Calculated properties

According to r2SCAN0, RhYTe [No. 216] ((111) plane strained biaxially by -0.8%) has a calculated lowest direct bandgap of 1.750 eV.
At the GFN1-xTB (tight binding) level, zinc-blende boron monophosphide (-3.6% biaxial strain parallel to (111), zero out-of-plane strain) shows a ΔE vs. the undeformed cell of 45.73 meV/atom and a direction-averaged in-plane stress σip (positive for tension) of -18.47 GPa.
According to mBEEF, ordered Cs0.5K0.5H [No. 160] has an E_f of -0.28 eV per atom.
At the PET-MAD-S 1.6+D3(BJ) (machine-learned potential) level, SnRb2Cl4Br2 [No. 139] shows a minimum optical phonon frequency ω_min at the Γ point (imaginary modes negative) of 17.60 1/cm.